First-principles data

GeSi4 in I-4m2, tetragonal, pressurized to 0.5 GPa by DFT-HSE06 → relative change in volume ΔV/V0 -0.529 %
In4Ga2P3As3 in P3m1, trigonal, pressurized to 2 GPa by DFT-HSE06 → relative change in volume ΔV/V0 -2.765 %
6H-SiC in P63mc, hexagonal, pressurized to 7.5 GPa by DFT-r2SCAN → relative change in volume ΔV/V0 -3.059 %
InGaZnO4 in R3m, at 2.5 GPa by DFT-r2SCAN → relative change in volume ΔV/V0 -1.335 %
CuAlTe2 in Pm, monoclinic, pressurized to 1.5 GPa by r²SCAN+D3(BJ) → relative change in volume ΔV/V0 -5.460 %
Mg2Zn2S3Te in P3m1, trigonal, pressurized to 2 GPa by DFT-HSE06 → relative change in volume ΔV/V0 -3.244 %
smithsonite (ZnCO3) in R-3c, rhombohedral, pressurized to 1.5 GPa by DFT-r2SCAN → relative change in volume ΔV/V0 -1.116 %
Hf2InC MAX phase, pressurized to 16 GPa by DFT-r2SCAN → relative change in volume ΔV/V0 -8.976 %